Calculations on Ag2CuBrCl3 (R-3m) with r2SCAN+U yield a density of states at the Fermi level of 0.67 per eV per atom. Calculations on La<sub>2</sub>IrZn<sub>7</sub> (P-4m2) with DFT-r2SCAN yield a density of states at the Fermi level of 0.52 per eV per atom. Calculations on NbCoNi6 (C2/m) with DFT-r2SCAN yield a density of states at the Fermi level of 0.80 per eV per atom. With DFT-r2SCAN, we obtain for CrAu<sub>14</sub>In (Amm2) a density of states at the Fermi level of 0.30 per eV per atom. With DFT-r2SCAN, we obtain for BaPtCuAl<sub>5</sub> (Imm2) a density of states at the Fermi level of 0.28 per eV per atom. Calculations on Sr<sub>2</sub>Rh<sub>2</sub>Sb (C2/c) with DFT-r2SCAN yield a density of states at the Fermi level of 0.20 per eV per atom. With r2SCAN+rVV10, we obtain for CsFeScSe<sub>3</sub> (Cmcm) a density of states at the Fermi level of 0.074 per eV per atom. Calculations on Cu<sub>2</sub>Au<sub>6</sub>Al (Fmmm) with DFT-r2SCAN yield a density of states at the Fermi level of 0.28 per eV per atom. With DFT-r2SCAN, we obtain for Zr4ZnC2Sb (P-6m2) a density of states at the Fermi level of 0.51 per eV per atom. Calculations on Cu<sub>4</sub>AuAl (C2/m) with DFT-r2SCAN yield a density of states at the Fermi level of 0.30 per eV per atom. With DFT-r2SCAN, we obtain for Y<sub>2</sub>Pt<sub>3</sub>AgAl<sub>4</sub> (P-4m2) a density of states at the Fermi level of 0.57 per eV per atom. Calculations on Mn2PuSe4 (Cmcm) with DFT-r2SCAN yield a density of states at the Fermi level of 0.47 per eV per atom. With DFT-r2SCAN, we obtain for Ag<sub>6</sub>Zn<sub>2</sub>In (C2/c) a density of states at the Fermi level of 0.25 per eV per atom. Calculations on Mg<sub>2</sub>NiGa<sub>2</sub> (C2/m) with DFT-r2SCAN yield a density of states at the Fermi level of 0.34 per eV per atom. Calculations on La<sub>2</sub>Pt<sub>3</sub>Al<sub>4</sub>Si<sub>2</sub> (Cmmm) with DFT-r2SCAN yield a density of states at the Fermi level of 0.43 per eV per atom. Calculations on SmCuPb (P6<sub>3</sub>/mmc) with DFT-r2SCAN yield a density of states at the Fermi level of 0.27 per eV per atom.